First-principles data

Crystal; Symmetry; Case; Functional; Remark; Computed band gap (at 0% shear strain) [eV]; Computed band gap (at 1.4% shear strain) [eV]; Computed band gap (at 3.5% shear strain) [eV]; Computed band gap (at 7% shear strain) [eV]; Computed band gap (at 10.5% shear strain) [eV]; Computed band gap (at 14% shear strain) [eV]
boron arsenide; F-43m; under (110)[1-10] shear, all other stress components relaxed; r²SCAN; on a k-mesh that may miss the band edges; 1.37; 1.20; 0.94; 0.51; 0.08; 0.00